{"compound": "Ru2TiW", "space_group": "P4/mmm, #123", "system": "biaxially strained by +3% in the (001) plane", "method": "DFT-PBEsol", "density of states within about 0.2 eV of the Fermi energy [states/eV per atom]": 0.852, "average electron speed at the Fermi level [10⁵ m/s]": 3.467, "E_strained − E_unstrained [meV per atom]": 30.74, "average in-plane normal stress (+ tensile, − compressive) [GPa]": 10.99}